{"compound": "V_As near the interface of coherently strained In0.5Ga0.5As on InP(001)", "system": "9.6 Å into the In0.5Ga0.5As from interface 2, at a site bonded to 2 Ga + 2 In", "method": "TASK", "remark": "one site in one model; one charge is only metastable; the defect moves or rebonds away from this site; not converged with the cell's size; the same calculation in HSE06 missed its lab check", "(-1/-3) charge transition level above the VBM of In0.5Ga0.5As [eV]": 1.02, "(-2/-3) charge transition level above the VBM of In0.5Ga0.5As [eV]": 0.94}
{"compound": "an As vacancy near the interface of Al2O3 on cation-terminated In0.5Ga0.5As(001)", "system": "4.9 Å into the In0.5Ga0.5As from interface 1, the upper cation-terminated (001) face of In0.5Ga0.5As against Al2O3, at a site bonded to 2 Ga + 2 In", "method": "HSE06", "remark": "one site in one model; one charge is only metastable; includes a wider rearrangement of the stack; not converged with the cell's size; this method missed its lab check", "(+3/+1) charge transition level above the VBM of In0.5Ga0.5As [eV]": -0.27, "(+3/+1) charge transition level below the CBM of In0.5Ga0.5As [eV]": 0.78, "trap energy ET − EV for the +3/+1 transition, with respect to the a-Al2O3 valence band [eV]": 2.13, "Ec − E(+3/+1), amorphous Al2O3 [eV]": 3.31, "(+2/+1) charge transition level above the VBM of In0.5Ga0.5As [eV]": -0.56, "(+2/+1) charge transition level below the CBM of In0.5Ga0.5As [eV]": 1.08}